First-principles data

According to r2SCAN+rVV10, ZnScInTe3 (Cmcm, #63) has a stiffness matrix element C44 of 2.9 GPa, a stiffness matrix element C55 of 23.1 GPa and a stiffness matrix element C66 of 26.4 GPa.
At the r2SCAN+rVV10 level, Ba3SrCa2S6 (C2/m) shows a stiffness matrix element C46 of 11.4 GPa.
According to r2SCAN+U, MnTi(PO4)2 (P2_1/m, #11) has a stiffness matrix element C46 of -3.9 GPa.
At the r²SCAN level, BaCe2ZnS5 (I4/mcm, #140) shows a stiffness matrix element C11 of 102 GPa, a stiffness matrix element C12 of 42.2 GPa, a stiffness matrix element C13 of 38.9 GPa, a stiffness matrix element C33 of 117 GPa, a stiffness matrix element C44 of 37.6 GPa and a stiffness matrix element C66 of 37.9 GPa.
At the r2SCAN+rVV10 level, FeS (Cmme, #67) shows a stiffness matrix element C11 of 126 GPa, a stiffness matrix element C12 of 6.1 GPa, a stiffness matrix element C13 of 15.0 GPa, a stiffness matrix element C22 of 120 GPa, a stiffness matrix element C23 of 16.9 GPa and a stiffness matrix element C33 of 29.2 GPa.
At the r²SCAN level, SrRhAg (Imma, #74) shows a stiffness matrix element C11 of 112 GPa, a stiffness matrix element C12 of 57.4 GPa, a stiffness matrix element C13 of 73.6 GPa, a stiffness matrix element C22 of 139 GPa, a stiffness matrix element C23 of 66.6 GPa and a stiffness matrix element C33 of 113 GPa.
At the r²SCAN level, SmCoC2 (Cc, #9) shows a stiffness matrix element C46 of 5.1 GPa.
According to r²SCAN, CuAl2-type Zr2Ni has a stiffness matrix element C11 of 165 GPa, a stiffness matrix element C12 of 136 GPa, a stiffness matrix element C13 of 89.0 GPa, a stiffness matrix element C33 of 160 GPa, a stiffness matrix element C44 of 24.2 GPa and a stiffness matrix element C66 of 4.9 GPa. Experiment gives it a C11 of 154.77 GPa (single crystal, 293 K), a C12 of 128.2 GPa (single crystal, 293 K), a C13 of 85 GPa (CuAl2 (C16) type), a C33 of 147 GPa (CuAl2 (C16) type), a C44 of 23.99 GPa (single crystal, 293 K) and a C66 of 9.66 GPa (single crystal, 293 K).
At the r²SCAN level, CrFe3As4 (Pm, #6) shows a stiffness matrix element C11 of 155 GPa, a stiffness matrix element C12 of 46.0 GPa, a stiffness matrix element C13 of 51.8 GPa, a stiffness matrix element C22 of 121 GPa, a stiffness matrix element C23 of 32.8 GPa and a stiffness matrix element C33 of 139 GPa.
At the r²SCAN level, Y6Al2C (Fm-3m, #225) shows a stiffness matrix element C11 of 113 GPa, a stiffness matrix element C12 of 35.6 GPa and a stiffness matrix element C44 of 50.8 GPa.
According to r2SCAN+U, Rb3CrF7 (P4/mbm, #127) has a stiffness matrix element C11 of 34.9 GPa, a stiffness matrix element C12 of 26.8 GPa, a stiffness matrix element C13 of 22.6 GPa, a stiffness matrix element C33 of 60.7 GPa, a stiffness matrix element C44 of 21.9 GPa and a stiffness matrix element C66 of 20.1 GPa.
According to r2SCAN+U, NaVF3 (Pnma) has a stiffness matrix element C44 of 20.1 GPa, a stiffness matrix element C55 of 47.5 GPa and a stiffness matrix element C66 of 27.9 GPa.